Formula; Space group; Case; Method; Remark; Surface energy [J/m²]
Al2NP (110); Pmc2_1; 9.0 Å thick; r2SCAN+D3(BJ)-ATM; -; 1.11
TlCuF3 (100); I4/mcm; 5.9 Å thick; r2SCAN+rVV10+SOC; doubtful: it includes the strain energy of another functional's geometry; 0.48
Sc3MnC3; Cmcm; (001) surface, 9.3 Å film; PET-OMat-S (machine-learned potential); -; 1.27
Ti2HgBr4 (010); C2/m; 3.4 Å thick; PET-OMat-S (machine-learned potential); -; 0.19
ordered Mg0.25Cd0.75S0.5Te0.5 (010); Cm; 8.7 Å thick; PBEsol; -; 0.34
SrAg2InGa (010); Imm2; 4.5 Å thick; HSE06; doubtful: it includes the strain energy of another functional's geometry; 0.75
BaAgAlH6 (110); F-43m; 10.8 Å thick; PBEsol; -; 0.35
ordered In0.2Ga0.8P0.4As0.6 (100); I-4m2; 4.0 Å thick; HISS; doubtful: it includes the strain energy of another functional's geometry; 0.61
Hf2TiNbN4 (11-20); R3m; 4.7 Å thick; r2SCAN+D3(BJ); doubtful: it includes the strain energy of another functional's geometry; 3.16
Mg2Cd3Te5; C2; (100) surface, 10.2 Å film; PBEsol; -; 0.54
Sc3Zr (110); P4/mmm; 6.8 Å thick; PET-OMat-S (machine-learned potential); -; 1.08
Hf5Pd3 (110); P4/mmm; 9.1 Å thick; r2SCAN+SOC; doubtful: it includes the strain energy of another functional's geometry; 1.85